| Compound | Symmetry | Theory | a-axis length [Å] | b-axis lattice constant [Å] | c [Å] | Theoretical density [g/cm³] | Mean nearest-neighbour distance [Å] | Separation of the closest pair of atoms [Å] |
|---|---|---|---|---|---|---|---|---|
| TaW | Cmmm | r2SCAN | 3.228 | 4.615 | 4.525 | 17.97 | 2.779 | 2.779 |